{"formula": "Hf4 N8 Zr3", "sg": "C2/m, No. 12", "case": "V_Zr^× (site 1 of 2), 30-atom host supercell, chemical potentials taken from the elemental phases", "xc": "GAM", "remark": "doubtful: it includes the strain energy of another functional's geometry", "formation energy E_f [eV]": 2.69}
{"formula": "S2 Se1 Te1 Zn4", "sg": "Pmm2, No. 25", "case": "Se_S^×, 32-atom host supercell, chemical potentials taken from the elemental phases", "xc": "r2SCAN meta-GGA", "formation energy E_f [eV]": 0.19}
{"formula": "S1 Se6 Zn7", "sg": "Imm2, No. 44", "case": "V_Zn^× (site 2 of 4), 28-atom host supercell, chemical potentials taken from the elemental phases", "xc": "MACE-MPA-0 (machine-learned potential)", "formation energy E_f [eV]": 2.82}
{"formula": "B1 Ca3 Ir2", "sg": "C2/c, No. 15", "case": "Ca_Ir^×, 24-atom host supercell, chemical potentials taken from the elemental phases", "xc": "r2SCAN-L", "remark": "doubtful: it includes the strain energy of another functional's geometry", "formation energy E_f [eV]": 3.27}
{"formula": "Pt3 Si4 Zr2", "sg": "P2_1/c, No. 14", "case": "V_Si^× (11-fold site), 36-atom host supercell, chemical potentials taken from the elemental phases", "xc": "SevenNet-l3i5 (machine-learned potential)", "formation energy E_f [eV]": 0.82}
{"formula": "Ag1 I1 Mg2 O6", "sg": "R3, No. 146", "case": "Mg_i^×, 40-atom host supercell, chemical potentials taken from the elemental phases", "xc": "MACE-MPA-0 (machine-learned potential)", "formation energy E_f [eV]": -3.18}
{"formula": "YCu3Al2", "sg": "P6/mmm", "case": "neutral N interstitial, 36-atom cell, from the pure elements", "xc": "r2SCAN-L", "remark": "doubtful: it includes the strain energy of another functional's geometry", "formation energy E_f [eV]": -0.82}
{"formula": "Ge3 Si7 Sn2", "sg": "Pm, No. 6", "case": "V_Si^× (site 1 of 7), 24-atom host supercell, chemical potentials taken from the elemental phases", "xc": "SCAN", "remark": "doubtful: it includes the strain energy of another functional's geometry", "formation energy E_f [eV]": 2.29}
{"formula": "As1 Nb4 P3", "sg": "Pc, No. 7", "case": "V_P^× (site 2 of 3), 32-atom host supercell, chemical potentials taken from the elemental phases", "xc": "WC", "remark": "doubtful: it includes the strain energy of another functional's geometry", "formation energy E_f [eV]": 4.76}
{"formula": "Ag9 Ga1 In2", "sg": "P4/mmm, No. 123", "case": "V_In^×, 24-atom host supercell, chemical potentials taken from the elemental phases", "xc": "SCAN+rVV10", "remark": "doubtful: it includes the strain energy of another functional's geometry", "formation energy E_f [eV]": 1.06}
{"formula": "ZrCuGaGe", "sg": "P4/nmm", "case": "neutral Ge vacancy, 32-atom cell, from the pure elements", "xc": "r2SCAN meta-GGA", "formation energy E_f [eV]": 2.58}
{"formula": "Mo1 S3 Te1 W1", "sg": "R3m, No. 160", "case": "Te_Mo^×, 54-atom host supercell, chemical potentials taken from the elemental phases", "xc": "r2SCAN+D3(BJ)-ATM", "formation energy E_f [eV]": 5.40}
{"formula": "Hg2 Te5 Zn3", "sg": "Cm, No. 8", "case": "Hg_Te^× (site 3 of 5), 30-atom host supercell, chemical potentials taken from the elemental phases", "xc": "r2SCAN meta-GGA", "remark": "doubtful", "formation energy E_f [eV]": 3.06}
{"formula": "Ni4 Rh1 Sc1", "sg": "F-43m, No. 216", "case": "Sc_Rh^×, 24-atom host supercell, chemical potentials taken from the elemental phases", "xc": "TPSS", "remark": "doubtful: it includes the strain energy of another functional's geometry", "formation energy E_f [eV]": -1.61}
{"formula": "Ti4Nb4Rh", "sg": "I4/mmm", "case": "neutral Ti vacancy, 27-atom cell, from the pure elements", "xc": "BLYP", "remark": "doubtful: it includes the strain energy of another functional's geometry", "formation energy E_f [eV]": 1.82}
{"formula": "Cd2 Hg2 S3 Te1", "sg": "Pm, No. 6", "case": "Cd_Hg^× (next to 3 S and 1 Te), 32-atom host supercell, chemical potentials taken from the elemental phases", "xc": "DFT-LDA", "formation energy E_f [eV]": -0.68}
{"formula": "C7 Ge1 Si8", "sg": "Amm2, No. 38", "case": "V_C^× (site 2 of 4), 32-atom host supercell, chemical potentials taken from the elemental phases", "xc": "PET-OMat-S (machine-learned potential)", "formation energy E_f [eV]": 3.94}
{"formula": "As1 Br6 Cs2 Na1", "sg": "Fm-3m, No. 225", "case": "Br_i^×, 30-atom host supercell, chemical potentials taken from the elemental phases", "xc": "r2SCAN meta-GGA", "formation energy E_f [eV]": 1.22}
{"formula": "B8N3P4As", "sg": "Pmm2", "case": "neutral B vacancy (site 2 of 6), 64-atom cell, from the pure elements", "xc": "r2SCAN+SOC", "formation energy E_f [eV]": 2.32}
{"formula": "MoSi5C6", "sg": "P3m1", "case": "neutral Si vacancy (site 1 of 5), 48-atom cell, from the pure elements", "xc": "HSE06 hybrid DFT", "remark": "doubtful: it includes the strain energy of another functional's geometry", "formation energy E_f [eV]": 7.50}
{"formula": "C1 Hf1 Ru1 W1", "sg": "P-6m2, No. 187", "case": "V_W^×, 32-atom host supercell, chemical potentials taken from the elemental phases", "xc": "r2SCAN meta-GGA", "formation energy E_f [eV]": 3.53}
{"formula": "K3ReC4N4O2", "sg": "P-1", "case": "neutral O vacancy, 28-atom cell, from the pure elements", "xc": "r2SCAN meta-GGA", "formation energy E_f [eV]": 3.77}
{"formula": "Al2 As4 Ga3 Sb1", "sg": "Cm, No. 8", "case": "V_Ga^× (site 3 of 3), 30-atom host supercell, chemical potentials taken from the elemental phases", "xc": "DFT-LDA", "remark": "doubtful: it includes the strain energy of another functional's geometry", "formation energy E_f [eV]": 2.82}
{"formula": "S3 Te5 Zn8", "sg": "Pm, No. 6", "case": "V_Zn^× (site 1 of 8), 32-atom host supercell, chemical potentials taken from the elemental phases", "xc": "DFT (PBEsol)", "formation energy E_f [eV]": 2.10}
{"formula": "TiMo3Se8", "sg": "Pmm2", "case": "neutral Se vacancy (site 3 of 4), 48-atom cell, from the pure elements", "xc": "DFT-LDA", "remark": "doubtful: it includes the strain energy of another functional's geometry", "formation energy E_f [eV]": 3.39}
{"formula": "Mg5PdZn2", "sg": "Fmmm", "case": "neutral Mg vacancy (6-fold site), 32-atom cell, from the pure elements", "xc": "PET-OMat-S (machine-learned potential)", "formation energy E_f [eV]": 0.51}
{"formula": "Br1 Cl1 K6 O2", "sg": "Cmmm, No. 65", "case": "Li_i^×, 30-atom host supercell, chemical potentials taken from the elemental phases", "xc": "vdW-DF2", "remark": "doubtful: it includes the strain energy of another functional's geometry", "formation energy E_f [eV]": 0.11}
{"formula": "Fe8 Mn1 Pd1 Pt2", "sg": "Pm, No. 6", "case": "V_Fe^× (site 1 of 5), 24-atom host supercell, chemical potentials taken from the elemental phases", "xc": "DFT (PBEsol)", "remark": "not the ground state", "formation energy E_f [eV]": 1.52}
{"formula": "In2 Pd2 Rh1 Sn1 Y3", "sg": "Cm, No. 8", "case": "V_Y^× (site 2 of 2), 27-atom host supercell, chemical potentials taken from the elemental phases", "xc": "HSE06 hybrid DFT", "remark": "doubtful: it includes the strain energy of another functional's geometry", "formation energy E_f [eV]": 3.58}
{"formula": "Mn3Si", "sg": "Pmmn", "case": "neutral Mn vacancy (site 1 of 2), 32-atom cell, Mn-rich", "xc": "r2SCAN meta-GGA", "remark": "doubtful: the cell may not be fully relaxed", "formation energy E_f [eV]": 0.21}
{"formula": "SrPdF6", "sg": "R-3", "case": "neutral Sr vacancy, 32-atom cell, from the pure elements", "xc": "SevenNet-0 (machine-learned potential)", "formation energy E_f [eV]": 11.41}
{"formula": "As1 In6 P2 Sb3", "sg": "Pmm2, No. 25", "case": "V_In^× (site 1 of 6), 24-atom host supercell, chemical potentials taken from the elemental phases", "xc": "MACE-MPA-0 (machine-learned potential)", "formation energy E_f [eV]": 3.49}